Simulation summary

1. FeAs$_3$O$_9$ (space group Cc, no. 9), T/K = 300: r²SCAN+U frequency below which heat is carried (50%) 42 cm-1, frequency below which heat is carried (90%) 128 cm-1
2. LaMnN$_2$ (space group Pmmn, no. 59), T/K = 300: r2SCAN meta-GGA frequency below which heat is carried (50%) 75 cm-1, frequency below which heat is carried (90%) 289 cm-1
3. BaSi$_2$As$_2$ (space group P4$_2$mc, no. 105), T/K = 300: r²SCAN+rVV10 frequency below which heat is carried (50%) 31 cm-1, frequency below which heat is carried (90%) 107 cm-1
4. Na$_2$CeS$_3$ (space group C2/m, no. 12), T/K = 300: r2SCAN meta-GGA frequency below which heat is carried (50%) 53 cm-1, frequency below which heat is carried (90%) 132 cm-1